First-principles data

- In2Ga4Te5Se (Cm), -3% biaxial strain in the (010) plane: PET-MAD-S 1.6+D3(BJ) (machine-learned potential) cell volume per atom 29.6 Å³/atom
- Ti₅Nb (Amm2, orthorhombic), -1% uniaxial strain parallel to [001]: r2SCAN D(E) averaged from about 0.2 eV below to about 0.2 eV above EF 1.207 states/eV per atom, elastic strain energy 0.828 meV/atom, uniaxial stress σ (positive in tension) -0.945 GPa